Simulation summary

We ran r2SCAN+rVV10 on the (010) surface of CdBe4Te5 [Imm2] and found that its surface energy is 0.51 J/m^2.
We ran r2SCAN meta-GGA on BaMg2Bi2 (01-11) [P-3m1] and found that its surface energy is 0.36 J/m^2.
When NaSr7Ge8O24 (221) [Pm-3m] is calculated with r2SCAN meta-GGA, the surface energy is 1.39 J/m^2.
When the (110) surface of SnP2N4 [Pna21] is calculated with r2SCAN+rVV10, the surface energy is 1.18 J/m^2.
When ZnSc4Hf(AsO4)6 (001) [Cm] is calculated with r2SCAN meta-GGA (remark: may be polar), the surface energy is 1.36 J/m^2.
We ran r2SCAN+rVV10 on Zn4In3Ge4Te12 (0001) [P3m1] and found that its surface energy is 0.25 J/m^2.
When LaAcCoAlO6 (11-1) [P21/m] (no spin) is calculated with r2SCAN meta-GGA (remark: may be polar), the surface energy is 1.98 J/m^2.
When NaZr2Nb2Ge2O (001) [P4/nmm] is calculated with r2SCAN meta-GGA, the surface energy is 0.52 J/m^2.